At the a mean-field microkinetic model on rev-vdW-DF2 (worse than guessing on published processes) level, thermal ALD of ruthenium on Ru(0001) with Ru(PF3)5 as the precursor, followed by O2 and then H2 (doses: 10 Pa for 2 s then 100 Pa for 10 s then 100 Pa for 10 s, with 5 s purges) (remark: this model missed its lab check; no growth of Ru, with solid RuO2 favoured; that may be false, as this functional puts deposition too far uphill) shows a net per-cycle Ru growth at 100 °C of 0.00 atoms/nm².
At the a mean-field microkinetic model on optB88-vdW//rev-vdW-DF2 (worse than guessing on published processes) level, an AB-type thermal ALD cycle (A = RuH2(PF3)4, B = SiH3CH3) for RuSi on the Ru/Si termination of CsCl-type RuSi(110) (doses: 10 Pa for 2 s then 100 Pa for 10 s, with 5 s purges) (remark: this model missed its lab check; growth from the precursor alone may be false; saturation is unsure, as dense layers rebuild the surface; no growth of RuSi, with solid C favoured; that may be false, as this functional puts deposition too far uphill; the precursor alone deposits more if its residues can form a compound) shows a net per-cycle Ru growth at 300 °C of 0.00 atoms/nm², a net per-cycle Si growth at 300 °C of 0.00 atoms/nm², a net per-cycle Ru growth at 400 °C of 0.00 atoms/nm² and a net per-cycle Si growth at 400 °C of 0.00 atoms/nm².